Calculated properties

[r2SCAN+rVV10] (010) Y2Rh3AuHg2 surface (Cmmm, No. 65): surface energy = 1.67 J/m2
[r2SCAN+rVV10] (0001) BiAl3Te3 surface (R-3m, No. 166): surface energy = 0.13 J/m2
[r2SCAN] (101) HB3O5 surface (P21, No. 4): surface energy = 0.40 J/m2
[r2SCAN+rVV10] (21-31) arsenic pentafluoride surface (R32, No. 155): surface energy = 0.10 J/m2